Computed values

Ga₂CuAgTi₂ (space group P6̄m2, #187), at a pressure of 12 GPa / HSE06 / atomic volume: 14.3 Å³/atom
Pt₅Ir (space group P4/mmm, #123) / PBEsol / atomic volume: 14.9 Å³/atom